We ran HSE06 hybrid DFT on gallium vanadate (GaVO₄) (space group I4̄, tetragonal) and found that its calculated E_g is 5.0 eV.

When ScMgNi₄ (space group R3̄m, rhombohedral) is calculated with DFT (PBE), the calculated E_g is 0.0 eV.

When Ta₂BTe₂ (space group P3̄m1, trigonal) is calculated with r2SCAN+rVV10, the heat of formation is -0.6 eV/atom.

When Mg₂CdMnTe₄ (space group Pnma, orthorhombic) is calculated with r2SCAN+rVV10, the heat of formation is -0.8 eV/atom.

When 1T-Nb₂CS₂ (space group P3̄m1, trigonal) is calculated with r2SCAN+rVV10, the density is 5.41 g/cm3, the formation energy ΔE_cp relative to the most competing phases is 36 meV per atom, the cohesive energy of the solid is 6.53 eV/atom and the D(E_F) is 0.29 per eV per atom.

We ran r2SCAN+rVV10 on Ca3AuN (space group Pm-3m) and found that its heat of formation is -0.9 eV/atom.

When Lu₆Mg₈Ni₉Zn₆ (space group Fm3̄m, cubic) is calculated with the learned potential PET-OMATPES, at its own relaxed structure and not DFT's, the volume V after geometry optimisation with a machine-learned force field is 16.34 Å^3/atom, the E_f (MLIP energies, MLIP-relaxed geometries) is -0.287 eV/atom and the ΔE_MLIP vs. competing phases (all phases MLIP-relaxed) is 65 meV per atom.

When Gd2PdZn (space group Fm-3m) is calculated with DFT (PBE), the heat of formation is -0.6 eV/atom.

When barium thorate (BaThO₃) (space group Imma, orthorhombic) is calculated with r2SCANh, the heat of formation is -3.6 eV/atom.

We ran r2SCAN meta-GGA on Ni₈Pd₄Te₅ (space group I4/m, tetragonal) and found that its density is 9.58 g/cm3, its formation energy ΔE_cp relative to the most competing phases is 133 meV per atom, its cohesive energy of the solid is 3.89 eV/atom and its D(E_F) is 0.71 per eV per atom.

We ran r2SCAN meta-GGA on Zr₄FeNi (space group I422, tetragonal) and found that its bulk modulus B_0 is 104 GPa.

We ran HSE06 hybrid DFT on Na₂PdH₄ (space group P4/mmm, tetragonal) and found that its calculated min. direct gap is 1.90 eV, its density is 2.84 g/cm3 and its formation energy ΔE_cp relative to the most competing phases is -44 meV per atom.

We ran r2SCAN meta-GGA on Eu₂AlVO₆ (space group Fm3̄m, cubic) and found that its calculated E_g is 0.0 eV.

When CsBeTaO4 (space group F-43m) is calculated with r2SCAN meta-GGA, the heat of formation is -2.8 eV/atom.

When LaMn₂CAs (space group Cmcm, orthorhombic) is calculated with r2SCAN meta-GGA, the density is 6.51 g/cm3, the formation energy ΔE_cp relative to the most competing phases is 191 meV per atom, the cohesive energy of the solid is 4.77 eV/atom and the D(E_F) is 0.03 per eV per atom.

We ran an independent-particle absorption spectrum (r2SCAN+rVV10, shifted to HSE06's gap) on SrZrSe₂S (space group Pnma, orthorhombic) (gap: HSE06, wavelength: 589, thickness: 500) and found that its calculated absorption onset relative to the band gap is 0.79 eV, its difference in optical absorption threshold between polarizations is 0.18 eV, its α at λ = 589 nm is 2.39 per μm, its photovoltaic efficiency limit for an absorber thickness of 500 nm is 15.5 %, its real refractive index (589 nm) is 3.27 and its refractive-index anisotropy at 589 nm is 0.405.

When ordered Rb₀.₅K₁.₅O (space group P4₂/mcm, tetragonal) is calculated with DD-r2SCANH with spin-orbit coupling, the calculated E_g is 4.5 eV.

When Ba2VWO6 (space group Fm-3m) is calculated with r2SCAN+rVV10, the magnetization M is 0.0 Bohr magnetons per atom.

We ran PET-OMATPES, in a cluster expansion on structures that the potential relaxed and DFT didn't on LiCo(CO₃)₂ (space group P3̄1c, trigonal) (pair: Co Li) (remark: or higher) and found that its order–disorder transition temperature from an MLIP-based cluster expansion is 4000 K and its complete disordering temperature (MLIP-based cluster expansion) is 4000 K.

We ran r2SCAN+rVV10 on NiCr(CN₂)₂ (space group Pnnm, orthorhombic) and found that its current spin polarization along the optimal direction is 0.0 %, its maximal altermagnetic spin-splitting energy is 0.00 eV, its mean altermagnetic spin-splitting energy ⟨ΔE⟩ is 0.000 eV and its energy of the lowest non-altermagnetic order relative to the lowest altermagnetic order is -39.6 meV per magnetic atom.

When La₃HfSb₂As₃ (space group P6₃/mcm, hexagonal) is calculated with r2SCAN meta-GGA, the volume is 27 Å^3/atom.

We ran an optimally tuned hybrid (PBE-based) on vacancy-ordered double perovskite cesium hexabromopalladate and found that its tuned short-range exact-exchange mixing parameter is 36.0 % and its second central moment of the Wannier function used in the tuning procedure is 3.38 Å².

We ran r2SCAN meta-GGA on LaPtSb (space group P6₃mc, hexagonal) and found that its calculated E_g is 0.0 eV.

When europium oxyhydroxide (EuO(OH)) (space group R3m, rhombohedral) is calculated with r2SCAN+rVV10 (remark: the magnetic order is undecided), the maximum local moment m_max is 5.95 Bohr magnetons, the volume magnetization μ_0M is 1.31 T and the energy of the lowest non-ferromagnetic order relative to the ferromagnetic state is 1 meV per magnetic atom.

We ran r2SCAN+U on CaV2SiO6 (space group Cc) and found that its heat of formation is -2.9 eV/atom.

When ScNiAs (space group R3m, rhombohedral) is calculated with r2SCAN meta-GGA, the magnetization M is 0.0 Bohr magnetons per atom.

When LuMgScSe₄ (space group Imma, orthorhombic) (gap: G0W0, wavelength: 450, thickness: 500) is calculated with r2SCAN with independent particles and G0W0's gap, at long wavelengths, the index of refraction n(λ → ∞) at the independent-particle level is 2.34 and the static birefringence Δn (IPA) is 0.018.

We ran r2SCAN meta-GGA on ReMnB (space group P6₂22, hexagonal) and found that its maximum local moment m_max is 2.98 Bohr magnetons, its volume magnetization μ_0M is 0.00 T, its modulus of the electron spin polarization P(E_F) is 0.0 % and its energy of the lowest non-ferromagnetic order relative to the ferromagnetic state is -188 meV per magnetic atom.

When NiCr2O4 (space group I41md) (element: Ni) is calculated with PBEsol+U+V (U and V by linear response), the largest magnetic moment on any atom calculated with PBEsol+U+V is 2.47 Bohr magnetons.

When LiMnF₃ (space group P2₁, monoclinic) is calculated with r2SCAN meta-GGA, the volume is 12 Å^3/atom.

We ran r2SCAN fit to orders on LiRuF6 (space group R-3) (transition: Néel) and found that its Weiss temperature θ from a fit to spin-configuration energies is -18 K.

When K₂HfS₃ (space group C2/m, monoclinic) is calculated with r2SCAN meta-GGA, the density is 3.89 g/cm3, the formation energy ΔE_cp relative to the most competing phases is -24 meV per atom and the cohesive energy of the solid is 4.54 eV/atom.